At the HSE06 level, Br1 Cl3 Cs1 Ge1 Rb1 (Amm2) shows a calculated band gap of 2.3 eV.